Within hybrid DFT (HSE06), Gd3Pd3Cd2Sn in Amm2 is found to have a calculated band gap of 0.0 eV.
In the lab, Pd (fcc, Fm-3m) shows a mean surface energy of 2.1 J/m². a rhombohedral Pd(0001) slab in R-3m (20.4 Å film) was studied in rVV10 (remark: doubtful: it includes the strain energy of another functional's geometry), where its surface energy γ equals 1.5 J m⁻².
A neutral F vacancy in CsClF2 in Pnnm (32-atom cell) was studied in PBEsol+D3(BJ), where its calculated largest spacing between adjacent energy levels near the Fermi level equals 2.234 eV and its calculated ε(lowest unoccupied) − ε(highest occupied) equals 1.221 eV.
A neutral vacancy on the Al sublattice (next to 10 Al and 1 Ru) in orthorhombic RuNiAl12 in Amm2 (42-atom cell) was studied in optB88-vdW, where its mean density of states in a window of roughly ±0.4 eV centred on E_F equals 0.377 states/eV per atom.
Vanadium incorporated on the Sb sublattice (6-fold site) in rhombohedral Sb4Te3 in R-3m (1 in 16) was studied in DFT (r2SCAN), where its cell parameter a equals 4.286 Å, its lattice parameter c equals 42.90 Å, its average of the 6 shortest interatomic distances from the doping site equals 2.884 Å and its relative change in volume per atom equals -2.041 %.
The (11-20) surface of Ti3MoC4 in R-3m (4.6 Å film) was studied in rev-vdW-DF2 (remark: doubtful: it includes the strain energy of another functional's geometry), where its surface energy γ equals 3.8 J m⁻².
Within DFT (LDA), monoclinic Cs2In2As2O in C2/m is found to have an electron band mass of 0.15 m₀.
Br substituting for S (site 3 of 4) in Hf3NbS8 in P-3m1 (1 in 24) was studied in r2SCAN+D3(BJ), where its mean density of states in a window of roughly ±0.4 eV centred on E_F equals 0.311 states/eV per atom.
Within vdW-DF-cx, rhombohedral Pt3AuSb8 in R-3 is found to have a mean density of states in a window of roughly ±0.4 eV centred on E_F of 0.317 states/eV per atom.
Within DFT (r2SCAN), Ag incorporated on the Cu sublattice (site 3 of 3) in orthorhombic Sr5Cu3 in Fmmm (1 in 12) is found to have a cell parameter a of 11.53 Å, a length of lattice vector b of 11.56 Å, a lattice parameter c of 15.98 Å, an average nearest-neighbor distance at the doped site of 2.622 Å and a relative change in volume per atom of 0.825 %.
tetragonal K2TiNbO6 in P4mm was studied in r2SCAN+D3(BJ)-ATM, where its mean density of states in a window of roughly ±0.4 eV centred on E_F equals 0.345 states/eV per atom, its spin polarization near E_F equals -64.15 % and its maximum local spin moment equals 0.344 μ_B.
Ge substituting for As (next to 2 Ga and 2 In) in In3GaAs3Sb in Pmm2 (1 in 12) was studied in r2SCAN+SOC (remark: doubtful: it includes the strain energy of another functional's geometry), where its substitution energy equals 1.1 eV.
Within DFT (r2SCAN), a neutral vacancy on the Ga sublattice (site 1 of 4) in monoclinic Ga4Al2N5P in Cm (36-atom cell) (remark: doubtful) is found to have a total magnetization of the cell of 1.076 μ_B.
Within DFT (r2SCAN), an orthorhombic WRhPt(1 0 0) slab in Imm2 (4.1 Å film) is found to have a surface energy γ of 2.8 J m⁻².
La3Pt2In3 in P-62m was studied in DFT-PBEsol, where its V/N equals 25 A^3/atom.
orthorhombic K4Ag2SbBi in Amm2 was studied in DFT (r2SCAN), where its formation energy equals -0.5 eV atom⁻¹.